Computed values

With HSE06 on r2SCAN geometries, we obtain for an In atom (bonded to 5 O and 1 H; to 5 O without the defect; 1.85 Å from the defect) at an O vacancy holding two H (charge 0; as two H on metals; the missing O was bonded to 2 In, 1 Ga and 1 Zn; nearest metals Zn at 1.7 Å, Ga at 2.0 Å, In at 2.8 Å, In at 2.8 Å and In at 3.2 Å) in amorphous In-Ga-Zn oxide (In:Ga:Zn = 3:2:1) (remark: such values missed their lab check, which had only other elements; a learned potential made the glass; includes a lasting rearrangement of the glass) a ¹¹⁵In quadrupole coupling C_Q (eQV_zz/h) of -222 MHz.